| Formula | Space group | System | Method | Remark | Result |
|---|---|---|---|---|---|
| amorphous In-Ga-Zn oxide (In:Ga:Zn = 4:2:3) | - | O atom (bonded to 3 In and 1 Zn; 2.97 Å from the defect) at an O vacancy holding one H (charge +1; as H on metal; the missing O was bonded to 2 In and 1 Ga; nearest metals Ga at 1.7 Å, In at 2.2 Å, In at 2.3 Å, Zn at 2.7 Å and Zn at 3.5 Å) | LAK on r2SCAN geometries | such values missed their lab check; a learned potential made the glass | NQCC C_Q for ¹⁷O -2.38 MHz |
| 4H-SiC (space group P6₃mc) with 1.56% of the Si atoms replaced by Ga (7.6×10²⁰ cm⁻³) | - | neutral dopant in a periodic supercell, hexagonal site with 4 C neighbors, undoped r2SCAN lattice parameters, 3m site symmetry, without SOC | HSE06 on r2SCAN geometries | this method missed its lab check; another form is close in energy, and other methods may prefer it | rigid-band optical mass of the undoped host at the same hole density 1.06 mₑ; bare plasma energy for the same number of holes in the rigid bands of the undoped host 0.993 eV |
| the reaction SiF4* → SiF3* + F* on Si-terminated tetragonal MoSi2(112) precovered with 14.5 F per nm² | - | 1.24 nm² cell | harmonic transition-state theory on r2SCAN+rVV10//rev-vdW-DF2 | the same calculation in rev-vdW-DF2 missed its lab check on clean surfaces' barriers; the surface itself rearranges; the layer rearranges into a higher form than its reference, and a lower one may exist; an adsorbed state may be short-lived; the layer has a lower arrangement that the search missed; counts from the reactant's rearranged layer; the top may be too high, as its layer is in a higher form than the reactant's; may include a further rebuilding of the surface; only an estimate, as no saddle converged | base-10 logarithm of the per-site reverse rate constant in s⁻¹ at 300 °C and unit coverages -8.4 |
| metathesis reaction Zn(CH3)2 + Si2H6 → ZnH(CH3) + CH3SiH2SiH3 in the gas phase | - | - | r2SCAN-D4//ωB97X-D3(BJ) | not checked against measurements | enthalpy change from reactants to products at 298 K -11.8 kJ mol⁻¹ |
| amorphous HfO2 with 6.7 OH per nm² | - | F atom (bonded to Cl; one of 2 alike) of intact adsorbed ClF3, coverage 0.84 per nm² | r2SCAN+rVV10 | one small patch, and a learned potential made the glass; at best metastable, as a reacted form is lower | d_F-Cl 1.75 Å; z − z(top heavy atom of the adsorbate-free surface) 1.0 Å |
| H3O⁺-promoted acid hydrolysis of the B–O bond of the B(OH)2–OSi(OH)3 cluster in water (model of borosilicate glass) | - | no further explicit waters, etchant at 1 mol/L, associative path | PBE0-D3(BJ)/SMD//B3LYP-D4 | this method missed its lab check; with so few waters the separated reactants lie too high, so the etchant seems too reactive | Gibbs free energy barrier at 25 °C (largest rise from the reactants or any preceding minimum) 87.2 kJ mol⁻¹; log10 of the Eyring rate constant per bond (s⁻¹) at 25 °C and 1 M etchant -2.5 |
| the gas-phase dissociative ionization e⁻ + (CH2SiCl2)2 → C2H4Cl3Si2⁺ (SMILES Cl[Si]1C[Si](Cl)(Cl)C1) (rearranged) + Cl + 2 e⁻ | - | parent molecule: 1,1,3,3-tetrachloro-1,3-disilacyclobutane | CCSD(T)//ωB97X-D3(BJ) | not checked against measurements | thermodynamic threshold energy at 0 K 11.95 eV |
| gas-phase ion-pair dissociation e⁻ + SO3 → SO2⁺ + O⁻ + e⁻ | - | - | B2GP-PLYP-D3(BJ)//ωB97X-D3(BJ) | not checked against measurements | thermodynamic threshold energy at 0 K 14.23 eV |
| AlMe3 adsorbed on Mo(110), with half a layer of O in threefold hollows (2×1) | - | coverage 0.89 per nm², reacted: split into AlC2H6 (on O) and CH3 (on Mo), 1 Al-C bond opened | rev-vdW-DF2 | not checked against measurements; counts from the monomer, though the vapour can be largely dimers; other products may be lower | adsorption energy of the reacted state relative to the gas-phase molecule (negative if exothermic) -2.37 eV |
| PtLa | #63 | single-crystalline, (001) top surface, in-plane current with I ⟂ [100], specularity parameter p = 0 at all surfaces | r2SCAN + a Boltzmann size-effect model | not checked against measurements; its bulk resistivity comes from a calculation that missed its lab check | electrical resistivity as a 5 nm thin film at 295 K 45.9 uOhm cm; electrical resistivity as a 10 nm thin film at 295 K 35.3 uOhm cm; electrical resistivity as a 20 nm thin film at 295 K 29.8 uOhm cm |
| ZrO2 + 18.8 at.% Fe (cation basis), orthorhombic Pbca, antipolar, with 4.69% of O sites empty to balance the dopant charge | - | unstressed, disorder represented by a single Zr26Fe6O61 quasirandom cell | LDA | not checked against measurements | energy above the polar orthorhombic phase (Pca2_1) -12.0 meV per formula unit |
| rock-salt Al0.67Sc0.33N doped with 50 at.% Ga (cation basis) | - | unstressed, disorder represented by a single Ga24Sc16Al8N48 quasirandom cell | r2SCAN+rVV10 | - | cell volume per cation 19.74 Å^3 |
| CHNCH* dissociation into HCN* and CH* on the Al/Ir-terminated IrAl(110) surface | - | - | harmonic transition-state theory on RPBE//rev-vdW-DF2 | - | log₁₀ of the forward rate constant k_f (s⁻¹) at 200 °C -2.6; log₁₀ of the forward rate constant k_f (s⁻¹) at 300 °C 0.1; log₁₀ of the forward rate constant k_f (s⁻¹) at 400 °C 2.1; base-10 logarithm of the per-site reverse rate constant in s⁻¹ at 300 °C and unit coverages 4.6 |
| SiO2/Si(110) (model 2) | - | Si atom (bonded to 3 Si at 2.36 to 2.39 Å; 0.0 Å from the defect's centre; 1.2 Å into the Si from the interface) at a Si dangling bond (backed by three Si, a centre of the Pb family) (charge 0; spin moment 1 μB; 1.2 Å into the Si from the interface) in a stack | HSE06 | one small model of the interface | ground-state intrinsic atomic orbital (IAO) charge on the silicon atom -0.11 e |
| 4H-SiC | #186 | Fe interstitial, 4H polytype, charge +1, spin 3/2, about C3v symmetry, nucleus: C with 4 Si at 1.89 to 1.94 Å and 1 Fe at 2.36 Å, 2.36 Å from the atom with the most spin, mean of 3 alike | HSE06 | - | carbon-13 contact hyperfine coupling 12.8 MHz; anisotropic ¹³C HFC A_aniso (A∥ = A_iso + 2A_aniso) 2.26 MHz; local spin population from Voronoi analysis 0.034 electrons; s contribution to the site's PAW-sphere spin magnetisation 0.006 electrons; p contribution to the site's PAW-sphere spin magnetisation 0.016 electrons |
| perovskite SrTiO3:Sn (1 Sn_Ti per 8 f.u.) | - | stress-free, space group R3 | r2SCAN+rVV10 | not checked against measurements | largest oxygen shift from the ideal position 0.26 Å |
| ZrO2 | Pca21 | Rh on Zr's site | HSE06 | - | PL FWHM (300 K, hole capture, initial charge -2) 0.74 eV |
| bixbyite In2O3 | Ia-3 | Na on In's site, charge -1, spin 1/2, on the In site with 6 O at a mean 2.18 Å, about C1 symmetry, nucleus: In with 6 O at 2.15 to 2.22 Å, 4.54 Å from the atom with the most spin | PBEsol on HSE06 geometries | this charge is never the stable one | ¹¹⁵In nuclear quadrupole coupling constant 146 MHz; local spin population from Voronoi analysis 0.001 electrons |
| gaseous LuS | - | name: lutetium monosulfide | ωB97M-V without VV10//ωB97X-D3(BJ) | not checked against measurements | α_iso (static, electronic) 18.7 Å^3 |
| second transition state in the aqueous cleavage of the Ge-S bond of Ge(OH)3-SGeH3 (a cluster model of sulfur-passivated germanium) by H2O2 (keeping its O-O bond) | - | 3 further explicit waters, etchant at 1 mol/L, associative path; at this point: H transfer | B3LYP-D4/C-PCM | - | length of the Ge–S bond to the leaving group 2.454 Å; imaginary-mode frequency ν_i (magnitude) 331 cm-1 |
| gas-phase dissociation SnCl4(PH3)⁺ (in loosely held pieces) → SnCl4 + PH3⁺ | - | - | ωB97M-V//ωB97X-D3(BJ) | not checked against measurements; DFT may falsely share the charge between the ion's pieces | ΔE of dissociation at 0 K 0.68 eV |
| zircon (ZrSiO4) | - | Gd substitutional on Zr | DD-RSH-CAM | a lower state may be missing; the carriers may be the host's own; a charge may not be stable; a further charge may be stable; this method missed its lab check | upper limit of the stable charge-state range 1 e |
| β-Si3N4(0001) with 6.0 NH2 and 6.0 NH per nm² | - | band of the rock of CH3 bonded to N (the 4th highest in wavenumber of 4 such; one mode per cell) at the reacting site after the step N-H* + SiMe2(NMe2)2 → N-SiMe2(NMe2)* + HNMe2, 1.5 nm² cell | rev-vdW-DF2 | not checked against measurements; the product may have lower forms | I_IR per cell (E ⊥ surface) 0.2 km/mol |
| polar Pca2₁ HfO2 containing Mn on 6.25% of cation sites together with compensating O-site vacancies on 3.12% of O sites | - | σ = 0, Hf30Mn2O62 SQS (one configuration), homogeneous P reversal through Pbcm, O anions traversing the metal planes | HSE06 on r2SCAN+rVV10 geometries | - | calculated bandgap energy (at the transition state) 3.82 eV |
| one HF molecule on free-standing graphene with a six-atom hole (one ring) whose 6 rim atoms each carry one H | - | - | rev-vdW-DF2 on r2SCAN+rVV10 geometries | r2SCAN+rVV10 missed its lab check on the few such cases measured; partly strain, at r2SCAN+rVV10's lattice constant | ΔE (free gas → permeation TS) 0.75 eV; energy difference between the permeation transition state and the physisorbed state 0.95 eV |
| reduced-density amorphous InGaZnO4 (ρ = 5.53 g cm⁻³) | - | In atom (neighbours O at 2.04, 2.05, 2.17, 2.35 and 2.52 Å; nearest metal Zn at 3.05 Å; 2.82 Å from the defect) at an O vacancy (charge +1; the missing O was bonded to 3 In and 1 Ga; nearest metals Ga at 2.2 Å, In at 2.3 Å, In at 2.4 Å, In at 2.8 Å and In at 3.0 Å) | LAK on r2SCAN geometries | not checked against measurements; a learned potential made the glass; the isotropic part lacks core polarization; this form is never the stable one in HSE06 | isotropic hyperfine constant A_iso of ¹¹⁵In -39.0 MHz; ¹¹⁵In A-tensor principal value (smallest by absolute value) -7.0 MHz; principal ¹¹⁵In hyperfine coupling constant of intermediate magnitude -53.0 MHz; A_max(¹¹⁵In) (hyperfine principal value of largest magnitude) -57.0 MHz |
| clean W(110) surface | - | acetylacetone (enol) adsorbed, surface cell area 1.13 nm² | r2SCAN+rVV10 | - | shortest distance from the molecule's O to the surface's W 2.01 Å; shortest distance from the molecule's C to the surface's W 2.20 Å; maximum fractional increase in the molecule's C-O bond length upon adsorption 11 %; net Bader charge on the adsorbed molecule -1.36 e |
| anatase TiO2(101) following replacement of oxygen by chlorine on the bare surface, 2.6 O/nm² removed and 2 Cl added per O | - | removal of one surface atom as TiCl4(g), 1.16 nm² supercell | RPBE//r2SCAN+rVV10 | not checked against measurements; an upper bound | energy required for removal at the least strongly held site found, any ligands being taken from the surface 2.61 eV |
| gas-phase ion-pair formation e⁻ + ZnEt(NEtMe) → Zn(NEtMe)⁻ + C2H5⁺ + e⁻ | - | - | r2SCAN-D4//ωB97X-D3(BJ) | not checked against measurements | thermodynamic threshold energy at 0 K 9.74 eV |
| tetragonal P4mm KNbO3(001) ferroelectric capacitor with Rh(001) electrodes under short-circuit boundary conditions | - | 17 cation planes thick, ending in KO, fcc Rh strained to fit the film, abrupt single-domain model | r2SCAN+rVV10 | not checked against measurements | out-of-plane strain ε_zz in the middle of the film (vs. bulk at the same in-plane lattice constants) -0.5 %; mean cation–anion relative polar displacement along the plane normal in the bulk 0.14 Å |
| hydrogenated amorphous silicon carbon nitride (SiCN:H) with 39 at.% H (model composition Si36N22C28H54) | - | reaction Si-H + H2S → Si-SH + H2 of one molecule with one Si-H bond, at one 1.5 Å bond picked for a low product, with the attacked Si bonded to 1 H, 1 N and 2 C, and the leaving H to 1 Si | r2SCAN+rVV10 | barely checked against measurements; the glass is a bond-switching model; probably about 0.2 eV too low, to judge by coupled cluster on molecules | TS energy (relative to the isolated molecule and bare glass) 1.72 eV; ΔE‡ relative to the molecule's lowest minimum beside the bond 2.16 eV |
| rutile SnO2 | - | Ru interstitial | r2SCAN with HSE06 band edges | a lower state may be missing; a further charge may be stable | upper limit of the stable charge-state range 4 e; lowest stable charge state 1 e |